| compound | space group | functional | calculated least direct gap [eV] | calculated band gap with spin-orbit coupling [eV] |
|---|---|---|---|---|
| C8H18Cl2N2O2Zn | P-1 | DFT-HSE06 | 6.52 | 6.52 |